Calculated properties

At the LC-ωPBE-D3(BJ)/SMD//B3LYP-D4 level, aqueous-phase Si–P bond scission in the cluster model Si(OH)3–PH2 of P-doped Si, etchant HF2⁻ (3 further explicit waters, etchant at 1 mol/L, associative path) (remark: this method missed its lab check; the change with temperature is unreliable) shows a log10 of the Eyring rate constant per bond (s⁻¹) at 80 °C and 1 M etchant of 3.3. At the LC-ωPBE-D3(BJ)/SMD//B3LYP-D4 level, Sc–N bond cleavage in ScCl2(H2O)-NHSc(OH)2(H2O) (a cluster model of ScN) by H3PO4 in aqueous solution (3 further explicit waters, etchant at 1 mol/L, a path on which the metal first binds the new group) (remark: this method missed its lab check; the change with temperature is unreliable; rough, as its top isn't a saddle; the metal has fewer neighbors than in many solids, so may react far more easily than its film; the metal may hold too few waters; ωB97M-V's barriers on metals are below measured ones; forms with a further bridge, which can be much lower, were left out) shows a log10 of the Eyring rate constant per bond (s⁻¹) at 80 °C and 1 M etchant of 1.2 and a log10 of the Eyring rate constant per bond (s⁻¹) at 160 °C and 1 M etchant of 3.4. According to ωB97M-V/C-PCM//B3LYP-D4, Mo–O bond cleavage in MoO2(OH)-OMoO2OH (a cluster model of MoO3) by H3PO4 in aqueous solution (2 further explicit waters, etchant at 1 mol/L, a path on which the metal first binds the new group) (remark: this method missed its lab check; the change with temperature is unreliable; a lower path may exist; the metal has fewer neighbors than in many solids, so may react far more easily than its film; the metal may hold too few waters; ωB97M-V's barriers on metals are below measured ones; forms with a further bridge, which can be much lower, were left out) has a log10 of the Eyring rate constant per bond (s⁻¹) at 80 °C and 1 M etchant of 4.7 and a log10 of the Eyring rate constant per bond (s⁻¹) at 160 °C and 1 M etchant of 6.4. According to ωB97M-V/C-PCM//B3LYP-D4, the aqueous oxidation of the Ge-Si bond of Ge(OH)3-SiH3 (a cluster model of SiGe) by H2O2 with HF (3 further explicit waters, etchant at 1 mol/L, its parts already together, multistep oxidation) (remark: this method missed its lab check; the change with temperature is unreliable; ωB97M-V's barriers for Ge and SiGe are far above those from measured etch rates) has a log10 k (Eyring, per bond, k in s⁻¹, 80 °C, 1 M preassociated etchant) of -0.2.